* CuHfF6 [Fm-3m]: r²SCAN shifted to the HSE06 gap lowest photon energy with direct absorption coefficient α_dir ≥ 10 μm⁻¹ 4.63 eV, direct absorption coefficient at 589 nm 0.00 per μm, ideal PCE at 0.5 μm absorber thickness (direct transitions only) 0.0 %
* double perovskite Ba2MnWO6: r²SCAN+U shifted to the HSE06 gap lowest photon energy with direct absorption coefficient α_dir ≥ 10 μm⁻¹ 4.77 eV, direct absorption coefficient at 589 nm 0.00 per μm, ideal PCE at 0.5 μm absorber thickness (direct transitions only) 1.4 %
* CaCeF6 [Fm-3m]: r²SCAN shifted to the HSE06 gap lowest photon energy with direct absorption coefficient α_dir ≥ 10 μm⁻¹ 5.77 eV, direct absorption coefficient at 589 nm 0.00 per μm, ideal PCE at 0.5 μm absorber thickness (direct transitions only) 0.0 %
* Hg3OCl4 [P213]: r²SCAN shifted to the HSE06 gap lowest photon energy with direct absorption coefficient α_dir ≥ 10 μm⁻¹ 4.23 eV, direct absorption coefficient at 589 nm 0.00 per μm, ideal PCE at 0.5 μm absorber thickness (direct transitions only) 2.2 %
* Pb2YSbO6 [Fm-3m]: r²SCAN shifted to the HSE06 gap with spin–orbit coupling lowest photon energy with direct absorption coefficient α_dir ≥ 10 μm⁻¹ 3.90 eV, direct absorption coefficient at 589 nm 0.00 per μm, ideal PCE at 0.5 μm absorber thickness (direct transitions only) 2.4 %
* K2PbUO6 [Fm-3m]: r²SCAN shifted to the HSE06 gap lowest photon energy with direct absorption coefficient α_dir ≥ 10 μm⁻¹ 3.47 eV, direct absorption coefficient at 589 nm 0.00 per μm, ideal PCE at 0.5 μm absorber thickness (direct transitions only) 2.9 %
* Cs2LiGdBr6 [Fm-3m]: r²SCAN+rVV10 shifted to the HSE06 gap lowest photon energy with direct absorption coefficient α_dir ≥ 10 μm⁻¹ 6.29 eV, direct absorption coefficient at 589 nm 0.00 per μm, ideal PCE at 0.5 μm absorber thickness (direct transitions only) 0.0 %
* Li3IrH4 [Cmcm]: r²SCAN shifted to the HSE06 gap lowest photon energy with direct absorption coefficient α_dir ≥ 10 μm⁻¹ 0.77 eV, ideal PCE at 0.5 μm absorber thickness (direct transitions only) 20.7 %
* Rb2AgGdF6 [Fm-3m]: r²SCAN shifted to the HSE06 gap lowest photon energy with direct absorption coefficient α_dir ≥ 10 μm⁻¹ 5.98 eV, direct absorption coefficient at 589 nm 0.00 per μm, ideal PCE at 0.5 μm absorber thickness (direct transitions only) 0.0 %
* YBiF6 [Fm-3m]: r²SCAN shifted to the HSE06 gap with spin–orbit coupling lowest photon energy with direct absorption coefficient α_dir ≥ 10 μm⁻¹ 5.79 eV, direct absorption coefficient at 589 nm 0.00 per μm, ideal PCE at 0.5 μm absorber thickness (direct transitions only) 0.0 %
* Ba2BiSbO6 [Fm-3m]: r²SCAN shifted to the HSE06 gap lowest photon energy with direct absorption coefficient α_dir ≥ 10 μm⁻¹ 4.02 eV, direct absorption coefficient at 589 nm 0.00 per μm, ideal PCE at 0.5 μm absorber thickness (direct transitions only) 0.0 %
* Ba2OsOF6 [Cc]: r²SCAN shifted to the HSE06 gap lowest photon energy with direct absorption coefficient α_dir ≥ 10 μm⁻¹ 2.45 eV, direct absorption coefficient at 589 nm 0.00 per μm, ideal PCE at 0.5 μm absorber thickness (direct transitions only) 13.4 %
* BaSrMgTeO6 [F-43m]: r²SCAN shifted to the HSE06 gap lowest photon energy with direct absorption coefficient α_dir ≥ 10 μm⁻¹ 5.95 eV, direct absorption coefficient at 589 nm 0.00 per μm, ideal PCE at 0.5 μm absorber thickness (direct transitions only) 0.0 %
* C24H20FeN10O2 [P-1]: r²SCAN+rVV10 shifted to the HSE06 gap lowest photon energy with direct absorption coefficient α_dir ≥ 10 μm⁻¹ 1.92 eV, ideal PCE at 0.5 μm absorber thickness (direct transitions only) 10.2 %
* Ba2AgO3 [Immm]: r²SCAN shifted to the HSE06 gap lowest photon energy with direct absorption coefficient α_dir ≥ 10 μm⁻¹ 1.31 eV
* garnet Li3Nd3W2O12: r²SCAN shifted to the HSE06 gap lowest photon energy with direct absorption coefficient α_dir ≥ 10 μm⁻¹ 5.23 eV, direct absorption coefficient at 589 nm 0.00 per μm, ideal PCE at 0.5 μm absorber thickness (direct transitions only) 0.0 %